Calculated properties

low-density amorphous InGaZnO₄ (5.53 g/cm³), O atom (bonded to 4 Zn at 1.87 to 2.02 Å), defect-free, quenched sample 5; LAK on r2SCAN geometries (remark: such values missed their lab check; a learned potential made the glass); quadrupole coupling C_Q of ¹⁷O 2.06 MHz